Calculated properties

Crystal & Symmetry & Theory & Remark & Result & expt. \\
\hline
triclinic Li$_2$Si$_6$O$_{13}$ & P$\bar{1}$, #2 & r2SCAN+rVV10 & - & calculated minimum direct energy gap 5.85 eV & - \\
beta-gallium monoselenide & - & r2SCAN+D4 & - & E$_f$ -0.68 eV per atom & GaSe (phase not stated): formation enthalpy = -146.4 kJ/mol (298 K) \\
triclinic CuP$_4$S$_3$I & P$\bar{1}$, #2 & r2SCAN+rVV10 with independent particles and HSE06's gap, where absorption reaches 1 per μm & by direct transitions alone, 0.20 eV above the indirect gap & threshold energy hν for an absorption coefficient of 1 per micron 2.89 eV & - \\
TlI-type silver monochloride & - & DFT-HSE06 & - & calculated minimum direct energy gap 3.47 eV & AgCl (Fm-3m): smallest direct gap = 5.15 eV (single crystal, direct transition at zone centre) \\